crystal	symmetry	system	functional	remark	result
Pt2Sn5	R-3m	-	DFT-r2SCAN	-	ΔEf -0.31 eV/atom
Ge7Si4C	Cm	neutral Si vacancy (VSi) (site 3 of 4), 36-atom cell	DFT-r2SCAN	-	density of electronic states g(E) within roughly 0.4 eV on either side of the Fermi level 0.143 states/eV per atom
Sc2InN3	P2/m	Ga dopant on an In site (GaIn), 1 in 4	DFT-r2SCAN	-	unit-cell parameter a 5.550 Å; lattice constant b 3.197 Å; unit-cell edge length c 7.817 Å; average nearest-neighbor distance at the 6-coordinate dopant site 2.208 Å; ΔV_atom/V_atom -2.158 %
Nb3Pd2	I4/mmm	neutral B at an interstitial site (B_i), 25-atom cell, Pd-rich	DFT-HSE06	doubtful: it includes the strain energy of another functional's geometry	E_f 0.36 eV
LaNiSi2	-	(11-20) film, about 8 Å thick (on the ordered crystal's own axes)	DFT-HSE06	-	electron work function 3.67 eV
Sc2PdAu	P4/mmm	neutral Sc antisite on the Au site (ScAu), 32-atom cell	SOGGA11	-	density of electronic states g(E) within roughly 0.4 eV on either side of the Fermi level 0.796 states/eV per atom
PdNiGe	P-62m	(10-10) slab, 5.4 Å film	DFT-PBEsol	-	density of electronic states g(E) within roughly 0.2 eV on either side of the Fermi level 0.507 states/eV per atom
TaNbFe2B2	Amm2	C dopant on a B site (CB) (site 1 of 2), 1 in 10	DFT-r2SCAN	-	density of electronic states g(E) within roughly 0.4 eV on either side of the Fermi level 0.341 states/eV per atom; spin polarization near the Fermi level -13.84 %; total magnetic moment per cell 21.57 μB; max. atomic spin moment ms 2.619 μB
Sr2Mg5In3	P-4m2	-	DFT-HSE06	-	density of electronic states g(E) within roughly 0.4 eV on either side of the Fermi level 0.401 states/eV per atom
MgHg2Te3	Cc	-	DFT-r2SCAN	-	unit-cell parameter a 7.999 Å; lattice constant b 13.85 Å; unit-cell edge length c 8.022 Å
La2ZnN2	I4/mmm	Ga dopant on a Zn site (GaZn), 1 in 5	DFT (LDA)	-	density of electronic states g(E) within roughly 0.4 eV on either side of the Fermi level 0.245 states/eV per atom
thortveitite-type manganese(II) pyroarsenate	-	(110) slab, 5.2 Å film	r2SCAN+rVV10	not the ground state	conduction band minimum below the vacuum level 4.29 eV